{"compound": "amorphous InGaZnO4 with an OH coverage of 6.9 nm⁻²", "system": "etch step *Ga + *OH + HCl(g) → *Ga-Cl + H2O(g) (HCl turning OH into H2O, with its Cl going to Ga), 1.16 nm² cell", "method": "rev-vdW-DF2//r2SCAN+rVV10", "remark": "not checked against measurements; no saddle was found; one patch of a glass that a learned potential made; the barrier from the intact adsorbed state is unknown; the surface is metastable, as it has a lower form", "largest cumulative energy rise from any state to a later one on the reaction and desorption pathway [eV]": 0.54}